ωB97X-D3(BJ) run on gaseous Cr(OH)⁻, quintet, anion of: hydroxochromium finished: q_Hirshfeld(Cr) = -0.56 e, charge on the hydroxy group from Hirshfeld population analysis = -0.44 e, unpaired spin population on chromium from Hirshfeld analysis = 3.95, Hirshfeld spin density on the hydroxide ligand = 0.05
ωB97X-D3(BJ) run on gaseous CrOBr2, name: dibromooxochromium finished: q_Hirshfeld(Cr) = 0.62 e, q_Hirshfeld(O) = -0.24 e, Hirshfeld partial charge on each bromine atom = -0.19 e, unpaired spin population on chromium from Hirshfeld analysis = 2.15, unpaired spin population on oxygen from Hirshfeld analysis = -0.24, Hirshfeld Nα − Nβ for each Br atom = 0.04
ωB97X-D3(BJ) run on gaseous CrO2H(OiPr)⁻, doublet, anion of: hydrido(isopropoxo)dioxochromium finished: q_Hirshfeld(Cr) = 0.52 e, q_Hirshfeld of each terminal O on the central Cr = -0.47 e, charge from Hirshfeld population analysis on the lone H bound to the central Cr = -0.16 e, OiPr Hirshfeld charge = -0.41 e, unpaired spin population on chromium from Hirshfeld analysis = 0.99, Hirshfeld Nα − Nβ for each terminal O on the central Cr = -0.03
ωB97X-D3(BJ) run on gaseous Cr(CO)6, name: hexacarbonylchromium finished: q_Hirshfeld(Cr) = 0.20 e, Hirshfeld charge q(CO) of each carbonyl ligand = -0.03 e
ωB97X-D3(BJ) run on gaseous CrO2, name: chromium dioxide finished: q_Hirshfeld(Cr) = 0.87 e, Hirshfeld partial charge on each oxygen atom = -0.43 e, unpaired spin population on chromium from Hirshfeld analysis = 2.13, Hirshfeld Nα − Nβ for each O atom = -0.07
ωB97X-D3(BJ) run on gaseous CrF2⁻, sextet, anion of: chromium difluoride finished: q_Hirshfeld(Cr) = 0.01 e, Hirshfeld partial charge on each fluorine atom = -0.51 e, unpaired spin population on chromium from Hirshfeld analysis = 4.84, Hirshfeld Nα − Nβ for each F atom = 0.08